Computed values

## cubic MgRbCl<sub>3</sub> (magnesium rubidium chloride) in No. 221
vdW-DF-cx results
theoretical E<sub>g</sub> (direct): 4.671 eV

## trigonal intermetallic In<sub>2</sub>AgSn<sub>2</sub> in No. 156
PBEsol results
near-Fermi-level density of states (DOS, window half-width ≈ 0.2 eV): 0.479 states/eV per atom
direction-averaged ω<sub>p</sub>: 7.390 eV
ab-plane unscreened plasma frequency: 7.053 eV
unscreened plasma frequency along c: 8.021 eV
(ρλ)_avg over directions: 9.982 10⁻¹⁶ Ω m²
bulk resistivity × MFP, basal plane: 10.93 10⁻¹⁶ Ω m²